When hexagonal beryllium (P6_3/mmc) is calculated with PBE+D3 (remark: without LO-TO splitting), the highest Γ-point phonon frequency is 726 cm⁻¹.
We ran DFT-r2SCAN on cubic MoNb (Pm-3m) (remark: without LO-TO splitting) and found that its highest Γ-point phonon frequency is 255 cm⁻¹.
We ran DFT-PBEsol on orthorhombic ordered Mo0.5W0.5Si2 (Cmmm) (remark: without LO-TO splitting) and found that its highest Γ-point phonon frequency is 442 cm⁻¹.
We ran DFT-PBE on NaCl-type potassium hydride (remark: without LO-TO splitting) and found that its highest Γ-point phonon frequency is 436 cm⁻¹.